Computed values

WC predicts that a sheet of HfPt3S3Te5 (remark: doubtful) has a work function of 4.42 eV.

DFT (PBEsol) gives tetragonal LiBi (110) in No. 123 (18.8 Å thick layer) (remark: doubtful: the k-mesh, or the interpolation on it, may be too coarse) a work function of 3.89 eV.